Computed values

Formula & Space group & Case & Functional & Remark & Result \\
\hline
Co2V2O7 & C2/c & - & EV93 & - & maximum site-projected spin moment 2.542 μ_B \\
MnGe₄Te₅ & I4 & - & HISS & not the ground state & maximum site-projected spin moment 4.730 μ_B \\
ordered Cs₁.₅Rb₀.₅IrClBr₅ & Pmm2 & under an applied pressure of 2 GPa & HSE06 & doubtful: the run may have ended in a false, metastable or unconverged electronic or spin state & maximum site-projected spin moment 0.714 μ_B \\
CsKRhF₆ & P3m1 & sheared by +3% between the [0001] and [11̄00] axes & r2SCAN & - & maximum site-projected spin moment 0.749 μ_B; energy relative to the unstrained structure 0.542 meV atom⁻¹; shearing stress 0.362 GPa \\